Interstitial Mo in 4H-SiC (P63mc) (4H polytype, charge +2, spin 1, about Cs symmetry, nucleus: Si with 4 C at 1.88 to 1.89 Å, 3.66 Å from the atom with the most spin, mean of 2 alike) was studied in DD-PBE0 on HSE06 geometries (remark: the ground state is unsure; the isotropic part lacks core polarization), where its ²⁹Si Fermi contact term equals -5.04 MHz and its ²⁹Si dipolar hyperfine coupling T (A∥ = a_iso + 2T) equals -0.76 MHz.
The (Au(Si)–Feᵢ) defect complex in Si (charge -1, spin 2, about Cs symmetry, nucleus: Si with 4 Si at 2.36 Å, 6.05 Å from the atom with the most spin, mean of 2 alike) was studied in r2SCAN on HSE06 geometries (remark: the ground state is unsure; the isotropic part lacks core polarization), where its ²⁹Si Fermi contact term equals -6.01 MHz and its ²⁹Si dipolar hyperfine coupling T (A∥ = a_iso + 2T) equals -0.62 MHz.